Calculated properties

compound & symmetry & case & theory & D(E) averaged from about 0.2 eV below to about 0.2 eV above E$_{F}$ [states/eV per atom] & spin polarization near the Fermi level [%] & maximum local spin moment [μB] \\
\hline
orthorhombic MgCuO2(100) surface & Pmn21 & thickness t = 5.0 Å & PBE & 0.460 & -73.35 & 0.592 \\